First-principles data

1. Ba4PoTe3 [Pm-3m], (001) plane strained biaxially by +2.4%, remaining dimensions unchanged: DFT-PBEsol energy difference ΔE with respect to the unstrained lattice 11.79 meV atom⁻¹, average in-plane stress (tensile positive) 1.727 GPa
2. ordered Hg0.5Cd0.5Se0.75Te0.25 [Pm], (100) plane strained biaxially by +1.5%, remaining dimensions unchanged: DFT-PBEsol energy difference ΔE with respect to the unstrained lattice 4.420 meV atom⁻¹, average in-plane stress (tensile positive) 1.528 GPa
3. ordered Cd0.25Hg0.25Zn0.5Se [P3m1], +4.5% shear deformation between [11-20] and [1-100]: Stillinger-Weber (force field) energy difference ΔE with respect to the unstrained lattice 4.812 meV atom⁻¹, τ_shear 1.345 GPa
4. BaSb2O6 [P4/mmm], +2% biaxial strain in the (001) plane: PET-OMAD-S (machine-learned potential) energy difference ΔE with respect to the unstrained lattice 10.33 meV atom⁻¹, average in-plane stress (tensile positive) 5.564 GPa
5. HfZrSnS6 [Cm], +2% isotropic strain within the (001) plane: PET-MAD-S 1.6+D3(BJ) (machine-learned potential) energy difference ΔE with respect to the unstrained lattice 8.121 meV atom⁻¹, average in-plane stress (tensile positive) 2.844 GPa
6. beta-cristobalite SiO2 [I-42d], -1% uniaxial strain along [110]: mBEEF energy difference ΔE with respect to the unstrained lattice 0.461 meV atom⁻¹, uniaxial stress (+ tensile, − compressive) -0.837 GPa
7. Na2CdSTe [P3m1], +2.25% shear deformation between [1-100] and [0001]: DFT-r2SCAN energy difference ΔE with respect to the unstrained lattice 0.623 meV atom⁻¹, τ_shear 0.338 GPa
8. Ga5P3Sb2 [R3m], +1.6% uniaxial strain along [11-20], other dimensions held: DFT-r2SCAN energy difference ΔE with respect to the unstrained lattice 2.336 meV atom⁻¹, uniaxial stress (+ tensile, − compressive) 1.971 GPa